DFT results

LaRh₄Hg [F4̄3m] by revTPSS -> mean density of states in a window of roughly ±0.4 eV centred on EF 1.245 states/eV per atom
BaFe₂P₂O₈ [R3̄], Ge_P center, 1 of 8 replaced by DFT (r2SCAN) (remark: doubtful: the run may have ended in a false, metastable or unconverged electronic or spin state) -> largest local spin magnetic moment μ_spin 3.639 μB
Ni6SiS2 [I4mm], (100) surface, 3.5 Å film by hybrid DFT (HSE06) (remark: doubtful: it includes the strain energy of another functional's geometry) -> surface energy σ 1.18 J m-2
Hf₂Nb₂VC₅ [R3̄m], neutral Va_V center, 40-atom host supercell, chemical potentials taken from the elemental phases by DFT (PBEsol) -> defect formation energy 5.22 eV
PbZrF₆ (110) [Cmme], 15.6-Å-thick slab by hybrid DFT (HSE06) -> VBM depth below vacuum 9.46 eV
LaScZn₄ [F4̄3m], Ti_Sc center, 1 of 4 replaced by DFT (PBEsol) -> mean density of states in a window of roughly ±0.4 eV centred on EF 0.713 states/eV per atom, spin polarization near EF 10.04 %, cell spin magnetic moment 2.038 μB, largest local spin magnetic moment μ_spin 1.363 μB
Au₂Ag₃, (100)-oriented film, thickness: approx. 10 Å by DFT (r2SCAN) (remark: doubtful) -> mean density of states in a window of roughly ±0.2 eV centred on EF 0.242 states/eV per atom
Ti3TaN [Pm-3m] by PBEsol+DMFT -> largest lasting magnetic moment of any d shell in the paramagnetic regime 0.086 μB, instantaneous d-shell moment (maximum over sites) 1.561 μB, m*/m_band 1.127
Y₅P₄S, (100)-oriented film, roughly 9 Å in thickness, a {310} face of the cubic parent, outermost yttrium substituted with lanthanum by HSE03 -> mean density of states in a window of roughly ±0.2 eV centred on EF 0.201 states/eV per atom
Ti2Rh [I4/mmm], (001) surface, 14.5 Å film by r²SCAN+D3(BJ)-ATM -> mean density of states in a window of roughly ±0.2 eV centred on EF 1.097 states/eV per atom
TaS₄ [C2/c], I_S center (site 4 of 4), 1 of 32 replaced by r²SCAN+D3(BJ) -> a-axis lattice constant 13.04 Å, b lattice parameter 10.81 Å, unit cell dimension c 7.032 Å, avg. dopant–NN distance 2.862 Å, relative change in mean atomic volume 2.979 %
In₅Al₃As₈ [R3m], S_As center (site 3 of 8), 1 of 24 replaced by r²SCAN+D3(BJ) (remark: doubtful: it includes the strain energy of another functional's geometry) -> substitution energy E_sub 0.46 eV
InAlS₃ [Cmc2₁], two-dimensional (2D) nanosheet, number of layers: 1 by r²SCAN+rVV10 -> energy of cleavage 0.26 J m-2
Ga₈P₆AsSb [Amm2] by r²SCAN+rVV10+SOC -> formation energy per atom -0.43 eV atom⁻¹
In₃Ga₂Te₅ (001) [I4/mmm], 15.0-Å-thick slab by DFT (r2SCAN) -> average nearest-neighbor distance 3.020 Å, film thickness t from the outermost nuclear positions 12.59 Å, shortest interatomic distance 2.946 Å
CoPt₂ [I4/mmm] by DFT (PBEsol) -> average volume per atom 13.7 Å^3/atom
LaRhAsO [P4/nmm], (100) surface, 4.1 Å film by AM05 -> mean density of states in a window of roughly ±0.2 eV centred on EF 0.887 states/eV per atom
MgMnF₄ [P2₁/c], O_F center (next to 1 Mg and 2 Mn), 1 of 24 replaced by r²SCAN+rVV10 (remark: doubtful) -> calculated maximum bandgap in the neighbourhood of the Fermi energy 1.403 eV
CaMg₅Se₆ (010) [C2/m], 5.9-Å-thick slab by DFT (LDA) (remark: doubtful: it includes the strain energy of another functional's geometry) -> surface energy σ 1.16 J m-2
Mg2LaAg [F-43m], neutral Mg vacancy (next to 4 Ag and 4 Mg), 64-atom cell, from the pure elements by hybrid DFT (HSE06) (remark: doubtful: it includes the strain energy of another functional's geometry) -> defect formation energy 1.81 eV
SnGe₄SiN₈ [F4̄3m], neutral Vac_N center (next to 3 Ge and 1 Si), 28-atom host supercell, chemical potentials taken from the elemental phases by OFR2 (remark: doubtful: it includes the strain energy of another functional's geometry) -> defect formation energy 3.42 eV
AuCuSeS₃ (001) [P2₁/m], 15.3-Å-thick slab by r²SCAN+rVV10 -> electron affinity χ 4.63 eV
SrIrCuO₅ [C2/c] by DFT (r2SCAN) -> mean density of states in a window of roughly ±0.4 eV centred on EF 0.527 states/eV per atom, spin polarization near EF 9.04 %, largest local spin magnetic moment μ_spin 0.549 μB
Nb₂Rh₂AsP [P2₁/m] by PET-MAD-S 1.6 (machine-learned potential) -> polycrystalline shear modulus in the Voigt-Reuss-Hill approximation 67.09 GPa, Hill-averaged Young's modulus 181.7 GPa, maximum phonon frequency at Γ (simulation cell) 388.6 1/cm, NbRhP–NbRhAs mixing energy (Pnma endmembers as reference) -5.204 meV atom⁻¹, νH 0.354, speed of sound (longitudinal, polycrystalline) 5.662 km s⁻¹
Sc₂CSe (112̄0) [R3m], 5.6-Å-thick slab by DFT (PBEsol) -> surface energy σ 0.82 J m-2
Pd₁₁In₅ [P2/m], neutral Vac_Pd center (site 6 of 7), indium-rich, 32 atoms/cell by DFT (PBEsol) -> defect formation energy 0.61 eV
MgGeN2 [I-42d], (110) surface, 6.6 Å film by DFT (LDA) -> surface energy σ 2.12 J m-2
Pb₂AlNbO₆ [Fm3̄m], Bi_Pb center, 1 of 8 replaced by DD-RSH-CAM -> calculated maximum bandgap in the neighbourhood of the Fermi energy 2.015 eV, calculated HOMO-LUMO energy gap ΔEHL 1.704 eV, cell spin magnetic moment 1 μB, largest local spin magnetic moment μ_spin 0.497 μB
Ca₂LaGa₆ (101̄0) [P6/mmm], 12.7-Å-thick slab by hybrid DFT (HSE06) -> calculated energy gap 0.00 eV
ScAgSnS₃ [Cmcm] by DFT (PBEsol) -> B0 45 GPa
CdHg4Se2Te3 [R3m], (11-20) surface, 9.0 Å film by TASK (remark: doubtful: the cells may differ in a second way, such as a distortion that only some of them made, so their differences needn't come from the stated change) -> VBM depth below vacuum 5.33 eV
Sn₃Si₅C₆Ge₂ [R3m] by optB88-vdW -> mean density of states in a window of roughly ±0.4 eV centred on EF 0.133 states/eV per atom